monoclinic Zr₅TiC₆ [C2/m] / DFT-r2SCAN / electronic DOS in a window of about ±0.4 eV centered on the Fermi energy: 0.139 states/eV per atom